DFT (PBEsol) run on rocksalt PbSe in Fm-3m, -0.5% (111) biaxial strain finished: lattice constant a = 6.085 Å, density = 8.436 g/cm³, mean distance to the nearest neighbour = 3.043 Å, shortest distance from Pb to its first shell of neighbours = 3.043 Å, longest distance from Pb to its first shell of neighbours = 3.043 Å, strain normal to the (111) plane = 0.555 % [experiment: unstrained PbSe (Fm-3m): a = 6.147 Å (300 K); unstrained PbSe (rock salt, Fm-3m): density = 8.3 g/cm³ (300 K)]
DFT (PBEsol) run on Ti3Sb in Pm-3n finished: lattice constant a = 5.151 Å, density = 6.448 g/cm³, mean distance to the nearest neighbour = 2.652 Å [experiment: a = 5.219 Å (Cr3Si type (A15))]
DFT (PBEsol) run on omega-Ti, -0.5% (0001) biaxial strain finished: lattice constant a = 4.492 Å, lattice constant c = 2.806 Å, density = 4.863 g/cm³, mean distance to the nearest neighbour = 2.664 Å, shortest distance from Ti to its first shell of neighbours = 2.593 Å, longest distance from Ti to its first shell of neighbours = 2.949 Å [experiment: unstrained Ti (hexagonal, P63/mmc): density = 4.54 g/cm³; unstrained Ti (ω, P6/mmm): a = 4.625, c = 2.813 Å]
DFT (PBEsol) run on AlBP2 in P-4m2 finished: lattice constant a = 3.468 Å, lattice constant c = 5.214 Å, density = 2.641 g/cm³, mean distance to the nearest neighbour = 2.109 Å, shortest distance from Al to its first shell of neighbours = 2.312 Å, longest distance from Al to its first shell of neighbours = 2.312 Å